Calculated properties

We ran PBE+U on ordered EuS₀.₅Te₀.₅ (No. 123) and found that its magnetization M is 3.50 μB/atom.